Compound	Space group	Case	Theory	Remark	Result
AlPSe4	#5	Se_P[0] defect, supercell of 36 atoms	HSE06@PBE	-	theoretical max. energy gap near EF 1.147 eV; theoretical energy gap between occupied and unoccupied states 0.678 eV; M_tot per cell 0.997 Bohr magnetons; maximum site-projected spin moment 0.093 Bohr magnetons
Mo2Au	#164	-	PBE	-	mass density 13.02 g/cm^3; mean nearest-neighbour distance 2.741 angstrom; a-axis lattice constant 4.549 angstrom; c 5.534 angstrom; avg. distance from Mo to its 8 NNs 2.774 angstrom; avg. distance from Au to its 8 NNs 2.799 angstrom
tausonite (SrTiO3)	-	Sb_Ti defect, 1 of 7 replaced	r²SCAN	-	a-axis lattice constant 3.933 angstrom; average bond length at the dopant site (6 nearest neighbors) 1.961 angstrom; relative variation of the volume per atom 1.476 %
Al7P3As2Sb2	R3m	neutral Sb vacancy (site 1 of 2), 56-atom cell, from the pure elements	optB88-vdW	doubtful: it includes the strain energy of another functional's geometry	formation energy E_f 2.3 eV